Simulation summary

Q: What does PBE+D3(BJ) give for Bi_Te in ordered SnS1.5Te0.5 (P3m1, trigonal) (1 in 4)?
A: The energy of substitution is 0.0 eV.